Simulation summary

Calculations on the (041) surface of DyNiB4 (Pbam) (no spin) with r2SCAN yield a surface energy of 2.0 J/m2.

With r2SCAN, we obtain for the (120) surface of Ag2CdSiTe4 (#31) a surface energy of 0.2 J/m2.

Calculations on the (01-1) surface of ordered Hf0.875Ti0.125O2 (#1) with r2SCAN (remark: may be polar) yield a surface energy of 1.5 J/m2.

With r2SCAN, we obtain for the (001) surface of SnGe3O8 (Immm) a surface energy of 1.1 J/m2.

With r2SCAN, we obtain for the (31-1) surface of CsGaSBr2 (#12) a surface energy of 0.1 J/m2.

Calculations on the (0001) surface of LiRu8N (#156) with r2SCAN yield a surface energy of 1.2 J/m2.

With r2SCAN, we obtain for the (2-10) surface of NaPb2LaSnSe5 (#1) a surface energy of 0.3 J/m2.

Calculations on the (0001) surface of Bi3Se4 (#166) with r²SCAN+rVV10 yield a surface energy of 0.2 J/m2.